DFT results

[HSE] rhombohedral ordered Ca3Si0.5Ge0.5N3 in R3 (remark: doubtful: it includes the strain energy of another functional's geometry): energy relative to the composition-weighted average of Ca3GeN3 and Ca3SiN3 in their R-3 forms = -6.121 meV atom⁻¹
[HSE] rhombohedral ZrP in R3m, neutral P vacancy defect (site 2 of 2), in the phosphorus-rich limit, using a cell of 28 atoms (remark: doubtful: it includes the strain energy of another functional's geometry): formation enthalpy = 4.03 eV
[r²SCAN] monoclinic Al3P2As in Pm, neutral P on the Al site (site 3 of 6), cell size N_atoms = 48: average outward breathing displacement of the defect's nearest neighbours = 0.049 Å, largest host-atom relaxation distance = 0.226 Å
[TM] TiVAl2 in P4/mmm, Hf substituting for Ti, 1 in 9 (remark: doubtful: it includes the strain energy of another functional's geometry): energy of substitution = 0.36 eV
[r²SCAN] monoclinic ordered Sn0.5Ge0.5 in C2/m: a-axis length = 14.30 Å, b-axis length = 4.334 Å, c lattice constant = 7.518 Å, crystal density = 5.532 g cm⁻³, average distance from each atom to its closest neighbor = 2.562 Å, conventional-cell β = 99.69 deg
[HSE12s] trigonal Nb3TeI7 in P3m1, 2D sheet, thickness 1 layer (remark: doubtful): CBM depth below vacuum = 3.91 eV
[PET-OMat-S (machine-learned potential)] tetragonal Co5Si in P4/mmm: mean atomic volume = 10.8 Å³/atom
[r²SCAN+SOC] monoclinic Hf5TiN6 in P2/m, neutral Ti on the Hf site (site 3 of 3), cell size N_atoms = 24: DOS within ~0.4 eV of EF = 0.342 states/eV per atom
[HSE] monoclinic Ti10PdSb5 in C2, neutral interstitial C, 32-atom cell, μi = μi(pure element) (remark: doubtful: it includes the strain energy of another functional's geometry): formation enthalpy = 1.04 eV
[GGA-PBEsol] TiIn2 in Cmmm, (010) surface, 13.1 Å film: work function Φ = 3.99 eV
[vdW-DF2] monoclinic Fe12GaSn in P2/m: magnetic moment = 1.85 μB/atom
[r²SCAN] monoclinic Cd3Zn3S2Se4 in Pm: a-axis length = 7.108 Å, b-axis length = 4.091 Å, c lattice constant = 10.13 Å, crystal density = 5.149 g cm⁻³, average distance from each atom to its closest neighbor = 2.458 Å, conventional-cell β = 90.26 deg
[LDA] rhombohedral Sb2Se2Te in R-3m, S on the Se site, 1 in every 14 substituted (remark: doubtful: it includes the strain energy of another functional's geometry): energy of substitution = -0.20 eV
[HSE] Sc3RhZn8 in Cm, neutral Sc vacancy (next to 3 Rh, 1 Sc and 12 Zn), 36-atom cell, from the pure elements (remark: doubtful: it includes the strain energy of another functional's geometry): formation enthalpy = 3.29 eV
[HSE] Hf6Si2P in P-62m, (10-10) surface, 12.4 Å film: DOS within ~0.2 eV of EF = 0.437 states/eV per atom
[PET-OMat-S+D3(BJ) (machine-learned potential)] stannite Cu2ZnGeTe4, Si on the Te site, 1 in every 16 substituted: energy of substitution = 1.49 eV
[HSEsol] rhombohedral SrMg2Au4Al in R-3m: DOS within ~0.2 eV of EF = 0.350 states/eV per atom
[SOGGA] tetragonal Hf4RuRh3 in I4/mmm, Ta on the Hf site, 1 in every 16 substituted: DOS within ~0.4 eV of EF = 0.802 states/eV per atom
[HSE] orthorhombic Cs2PdTe2 in Immm (remark: doubtful: it includes the strain energy of another functional's geometry): formation energy per atom = -0.99 eV atom⁻¹
[r²SCAN] tetragonal RhPdNi2Ge2 in P4mm, neutral Ge vacancy defect (next to 4 Ni, 1 Pd and 4 Rh), cell size N_atoms = 24: DOS within ~0.4 eV of EF = 0.694 states/eV per atom
[MS-PBEl] tetragonal Ni2GaSi in P4/mmm: calculated band gap Eg = 0.00 eV
[LDA] hexagonal Zr2PtPdAl2 in P-6m2, Au on the Pd site, 1 in every 6 substituted (remark: doubtful: it includes the strain energy of another functional's geometry): energy of substitution = 0.29 eV
[GGA-PBEsol] Mn2Co4Ga2C in I4/mmm, (101) surface, 12.6 Å film: surface energy σ = 2.23 J/m²
[r²SCAN] wurtzite-stannite Cu2ZnGeS4 in Pmn21, P on the S site (site 1 of 3), 1 in every 16 substituted: a-axis length = 7.380 Å, b-axis length = 6.504 Å, c lattice constant = 6.189 Å, average distance from the impurity site to the 4 nearest atoms = 2.253 Å, change in average atomic volume = 0.200 %
[HSE] ZrAuGe2 in C2/m, Ga substituting for Au, 1 in 8 (remark: doubtful: it includes the strain energy of another functional's geometry): energy of substitution = -0.75 eV
[r²SCAN] BaNiGa2 in Cmcm, (001) surface, 7.1 Å film: work function Φ = 3.33 eV
[r²SCAN] Hf2Si in I4/mcm, Lu substituting for Hf, 1 in 16: DOS within ~0.4 eV of EF = 0.465 states/eV per atom
[r²SCAN] monoclinic Pd2Au8Al in C2/m: mean atomic volume = 16.7 Å³/atom
[r²SCAN] (100)-oriented monoclinic ordered In0.8Al0.2P0.4Sb0.6 surface in C2, 4.9 Å slab: ionization potential = 4.60 eV
[GGA-PBEsol] (001)-oriented tetragonal In8Sn surface in I4/mmm, 10.0 Å slab (remark: doubtful): DOS within ~0.2 eV of EF = 0.412 states/eV per atom
[HSE06+D3(BJ)] monoclinic NbPtS2Se2 in Pm, 2D sheet, 3 layers thick (remark: doubtful): work function Φ = 5.13 eV
[HSE] (001)-oriented orthorhombic ZrWGe surface in Pnma, 12.4 Å slab: DOS within ~0.2 eV of EF = 0.447 states/eV per atom